Simulation summary

Q: What does DFT (r2SCAN) give for MoZrCN (P4/mmm, No. 123) (constrained to the HfZrCN lattice)?
A: The elastic stiffness constant C13 is 90.20 GPa, the elastic stiffness constant C33 is 442.8 GPa, the elastic stiffness constant C44 is 117.0 GPa, the isotropic Poisson ratio (VRH) is 0.221, the polycrystalline P-wave velocity is 7.307 km/s and the transverse elastic wave velocity in the polycrystal is 4.372 km/s.

Q: What does DFT (r2SCAN) give for Pt₂Pd₄GeSi₂ (Amm2, No. 38) (+1.6% strain along [001], no Poisson relaxation)?
A: The electronic density of states near the Fermi level (within about 0.2 eV) is 0.201 states/eV per atom.

Task: estimate the PBE+D3(BJ) result for Al₄Se₃Te₃ (P2/m, No. 10).
Answer: cell length a 6.630 angstrom, b-axis lattice constant 3.764 angstrom, length of lattice vector c 9.643 angstrom, D_calc 5.021 g/cm³, average nearest-neighbor distance ⟨dNN⟩ 2.573 angstrom and β (conventional cell) 91.12 °

Q: What does PBE0 give for orthorhombic perovskite RbNbO₃ (uniaxial [001] strain of -1.2%)?
A: The calculated VBM–CBM gap is 4.16 eV.